Q: What does DFT (r2SCAN) give for the hafnium zirconium gold nitride HfZrAuN (Cmcm, orthorhombic)?
A: The field gradient Vzz (Hf) is -13.4 ×10²¹ V/m², the field gradient's asymmetry (Hf) is 0.97, the quadrupole coupling size (Hf) is 1088 MHz and the highest NQR line (Hf) is 209 MHz.

Q: What does r2SCAN+rVV10 give for KHg2RuCl8 (P-1)?
A: The field gradient Vzz (Hg) is -10.1 ×10²¹ V/m² and the field gradient's asymmetry (Hg) is 0.86.

Q: What does r2SCAN + spin-orbit coupling give for Cr4SnTe8 (R-3m)?
A: The orbital moments (spins along a, Sn) is 0.007 μB.

Task: estimate the r2SCAN + spin-orbit coupling result for the bismuth chromium selenide BiCrSe2 (R-3m, rhombohedral).
Answer: orbital moments (spins along c, Cr) 0.002 μB, orbital moments (spins along c, Se) 0.010 μB, orbital moments (spins along a, Cr) -0.005 μB and orbital moments (spins along a, Se) 0.007 μB

Q: What does HSE06 + spin-orbit coupling give for CB electrons in In4CdSb4Se (R3m, rhombohedral)?
A: The highest power factor over relaxation time (with a coefficient of at least 100 microvolt per K, 600 K) is 1.6 ×10¹⁰ W/(m K² s) and the highest power factor over relaxation time (with a coefficient of at least 100 microvolt per K, 900 K) is 3.6 ×10¹⁰ W/(m K² s).

Q: What does DFT (r2SCAN) give for the titanium cobalt zinc boride Ti2Co5ZnB2 (P4/mbm, tetragonal)?
A: The energy above hull is 20 meV/atom.

Task: estimate the r2SCAN with HSE06 band edges result for a Sb_Ge center in GeSi3O8 (P3221, trigonal) (in the growth regime where the defect forms most readily).
Answer: formation energy with Fermi level in mid gap 1.93 eV

Task: estimate the r2SCAN+rVV10 result for cubic GeTe(100) on top of ZrCl2(0001).
Answer: interface dipole 0.13 eV

Q: What does DFT (r2SCAN) give for the 193Ir Mössbauer spectrum of Sc3IrO7 (C2221)?
A: The quadrupole splitting (Ir) is 4.04 mm/s, the field gradient Vzz (Ir) is 25.0 ×10²¹ V/m² and the field gradient's asymmetry (Ir) is 0.53.

Q: What does r2SCAN+rVV10 with HSE06 band edges give for Mn on Ho's site in CsHoCdTe3 (Cmcm) (in the growth that favours it most)?
A: The formation energy with Fermi level in mid gap is 0.23 eV.

Task: estimate the DFT (r2SCAN) result for amorphous Zr67Cu33 (remark: a learned potential made the glass).
Answer: Young's modulus 61.468 GPa

Q: What does DD-RSH-CAM give for Li on Mg's site in Mg6GeO8 (Fm-3m) (remark: further charges may be stable)?
A: The transition level above valence band (+1/0) is 1.84 eV and the transition level below conduction band (+1/0) is 6.43 eV.

Task: estimate the r2SCAN + spin-orbit coupling result for the cesium rubidium manganese chloride Cs2RbMnCl6 (I4/mmm, tetragonal).
Answer: orbital moments (spins along c, Mn) -0.009 μB and orbital moments (spins along a, Mn) 0.005 μB

Task: estimate the hybrid DFT (HSE06) result for a P_Si center in stannite HgCu2SiTe4.
Answer: emission peak if radiative (hole capture at charge 0) 0.40 eV

Task: estimate the DFT (r2SCAN) result for the La-Ni-Ir-Ga compound La2NiIr3Ga4 (P-4m2, tetragonal).
Answer: field gradient Vzz (Ni) 0.02 ×10²¹ V/m²

Q: What does r2SCAN + spin-orbit coupling give for the Ti-Co-Al compound Ti4Co5Al (P4/mmm, tetragonal)?
A: The magnetic anisotropy constant is -0.0060 MJ/m³ and the magnetic anisotropy energy is -0.0010 meV per magnetic atom.